compound; space group; theory; electron band mass [m_e]; measured
8H-silicon carbide; No. 186; r2SCAN meta-GGA; 0.37; SiC (phase not stated): electron mass 0.6 m_e